diamond cubic silicon (No. 227), Sb$_{Si}$–N$_{i}$ center | DFT (r2SCAN) | pairing energy (positive = bound) for (Sb$_{Si}$-N$_{i}$)$^{2+}$ formed from Sb$_{Si}^{1+}$ + N$_{i}^{1+}$ 0.03 eV | pairing energy (positive = bound) for (Sb$_{Si}$-N$_{i}$)$^{1+}$ formed from Sb$_{Si}^{1+}$ + N$_{i}^{0}$ 0.34 eV | pairing energy (positive = bound) for (Sb$_{Si}$-N$_{i}$)$^{0}$ formed from Sb$_{Si}^{1+}$ + N$_{i}^{1-}$ 0.74 eV